{"compound": "orthorhombic perovskite ScAlO3", "method": "DD-r2SCANH", "calculated energy band gap [eV]": 7.66}